r²SCAN predicts that a Zn atom (bonded to 4 O; 3.75 Å from the defect) at an O vacancy (charge 0; the missing O was bonded to 1 Ga and 2 Zn; nearest metals Ga at 1.6 Å, Zn at 1.7 Å, Zn at 2.1 Å, Zn at 2.9 Å and Ga at 3.0 Å) in low-density non-crystalline InGaZnO4 (mass density 5.24 g/cm³) (remark: such values missed their lab check; a learned potential made the glass; includes a lasting rearrangement of the glass; the sign means little, as η is near 1) has a ⁶⁷Zn C_Q of -13.8 MHz and an electric field gradient asymmetry parameter of 0.97.